Formula & Symmetry & System & Functional & Remark & Change in the work of rigid separation from the pure host value, per ruthenium atom [eV] & Maximum traction under rigid separation [GPa] & Relative change in peak traction with respect to the pure crystal [%] \\
\hline
cubic Mo & Im3̄m, no. 229 & decohesion at a (100) layer of ruthenium atoms substituting for molybdenum, Ru areal density 2.52 nm⁻², i.e. 1 per 4 in-plane primitive cells, uncharged cell, interlayer spacing 1.58 Å at the cut & r2SCAN & not checked against measurements; r2SCAN probably overstates the clean faces' magnetism & -1.18 & 40.4 & -5.9 \\